Formula & Space group & Case & Method & Remark & Substitution energy [eV] \\
\hline
beta-CuCNS & P6$_3$mc & Al on the Cu site (Al$_\text{Cu}$), substituted fraction x = 1/18 & r2SCAN+D3(BJ) & doubtful & 2.29 \\
Zr2Si & I4/mcm & Sn substituting for Si, 1 in 8 & r²SCAN & - & 1.22 \\
A15 Nb$_3$Ir & - & Sc on the Nb site (Sc$_\text{Nb}$), substituted fraction x = 1/24 & r²SCAN & - & 0.09 \\
Cd1 Hg2 Mg1 Te4 & P$\bar{4}$2m & Al on the Cd site (Al$_\text{Cd}$), substituted fraction x = 1/4 & GGA-PBEsol & doubtful & 0.62 \\
CaRuPtSi2 & I-4m2 & Ga substituting for Si, 1 in 10 & HSE & doubtful: it includes the strain energy of another functional's geometry & 0.63 \\
Al5 As8 Ga1 In2 & Pm & Ge on the Al site (Ge$_\text{Al}$) (site 5 of 5), substituted fraction x = 1/10 & PET-OMAD-S (machine-learned potential) & - & 1.02 \\
CuAuO2 & P63/mmc & N substituting for O, 1 in 16 & HSE & - & 3.23 \\
Ba4 F1 N2 & R$\bar{3}$m & As on the N site (As$_\text{N}$), substituted fraction x = 1/8 & HSE & - & -0.55 \\
Al5 As7 In2 & R3m & Hg on the In site (Hg$_\text{In}$) (site 1 of 2), substituted fraction x = 1/6 & MACE-MPA-0 (machine-learned potential) & - & 0.94 \\
Au2 Ga2 Sr1 & Cmme & Hg on the Ga site (Hg$_\text{Ga}$) (5-fold site), substituted fraction x = 1/12 & r2SCAN+D3(BJ)-ATM & - & 0.56 \\
ScZrF6 & Fm-3m & Lu substituting for Zr, 1 in 4 & MS-PBEl & doubtful: it includes the strain energy of another functional's geometry & -2.82 \\
Hf5Si3 & P63/mcm & Rh substituting for Hf (15-fold site), 1 in 20 & HSE & - & 1.02 \\
Ag1 C1 N1 O1 & P2$_1$/m & B on the N site (B$_\text{N}$), substituted fraction x = 1/12 & r2SCAN+rVV10 & - & 2.58 \\
Sc5Ge3 & P63/mcm & Mo substituting for Sc (8-fold site), 1 in 20 & WC & doubtful: it includes the strain energy of another functional's geometry & 1.19 \\
Nb1 Ti1 V4 & F$\bar{4}$3m & W on the Nb site (W$_\text{Nb}$), substituted fraction x = 1/4 & PET-OMat-S (machine-learned potential) & - & -0.20 \\
Al4 In2 N3 P3 & P1 & Zn on the In site (Zn$_\text{In}$) (site 1 of 2), substituted fraction x = 1/4 & GGA-PBEsol & - & -1.38 \\
A15 Ti3Ir & Pm-3n & Zr substituting for Ir, 1 in 8 & PET-MAD-S 1.6 (machine-learned potential) & - & 3.61 \\
ZnTe & F-43m & Ta substituting for Zn, 1 in 16 & r²SCAN & - & 3.58 \\
Ca3InO & Pm-3m & Hf substituting for Ca, 1 in 21 & HSE & - & 0.42 \\
As2 In7 P2 Sb3 & Cm & C on the As site (C$_\text{As}$) (site 2 of 2), substituted fraction x = 1/6 & r2SCAN+SOC & doubtful: it includes the strain energy of another functional's geometry & 3.46 \\
red lead (Pb$_3$O$_4$) & - & Sb on the Pb site (Sb$_\text{Pb}$) (6-fold site), substituted fraction x = 1/12 & SevenNet-0 (machine-learned potential) & - & -2.31 \\
Bi1 O3 Sr1 & C2/c & Pb on the Bi site (Pb$_\text{Bi}$) (site 2 of 2), substituted fraction x = 1/8 & r2SCAN+rVV10 & - & 0.55 \\
N1 Ta2 Zr1 & P4/nmm & B on the N site (B$_\text{N}$), substituted fraction x = 1/8 & MACE-MPA-0 (machine-learned potential) & - & 2.04 \\
α-PbO2-type GeO$_2$ & - & P on the O site (P$_\text{O}$), substituted fraction x = 1/16 & r2SCAN+D3(BJ)-ATM & - & 7.38 \\